Simulation summary

TaNb2W3 in P4/mmm by r2SCAN meta-GGA → density of states N(E) averaged over approximately EF ± 0.4 eV 0.725 states/eV per atom, maximum zone-centre vibrational frequency of the computational cell 249.1 cm^-1
TiVB4 in P6/mmm, (2,2) superlattice by HSE06 hybrid DFT → density of states N(E) averaged over approximately EF ± 0.4 eV 0.223 states/eV per atom
PtIn2 in Fm-3m by r2SCAN meta-GGA (remark: doubtful) → density of states N(E) averaged over approximately EF ± 0.4 eV 0.328 states/eV per atom
Cu3AsSe2S2 in Cmm2 by HSE06 hybrid DFT → density of states N(E) averaged over approximately EF ± 0.4 eV 0.188 states/eV per atom, alloy formation enthalpy from the P-43m parent compounds Cu3AsS4 and Cu3AsSe4 7.782 meV atom⁻¹